First-principles data

According to r2SCAN+D3(BJ), Co2AsPO8 (space group P-1) (remark: doubtful) has a hole conductivity effective mass (directional harmonic mean) of 4.699 m₀.
At the DFT-PBEsol level, In2AsSb (space group P3m1) shows a V/N of 31 Å3/atom.
According to PET-MAD-S 1.6 (machine-learned potential), Al3InSb2P2 (space group P3m1) (+1.5% [1-100] uniaxial strain, lateral dimensions fixed) has an elastic strain energy of 1.824 meV/atom and a longitudinal stress in uniaxial tension (+) or compression (−) of 1.498 GPa.
At the DFT (r2SCAN) level, rock-salt MgO (+1.2% biaxial strain parallel to (110)) shows a density of 3.557 g/cc, an avg. NN distance r_NN of 2.106 Å, a distance from magnesium to the closest atom in its first coordination shell of 2.106 Å, a longest Mg–neighbour distance in the first coordination sphere of 2.123 Å and an out-of-plane strain ε_⊥ for the (110) orientation of -0.435 %. When unstrained MgO (Fm-3m) is measured, the density is 3.58 g/cm³ (Irtran 5).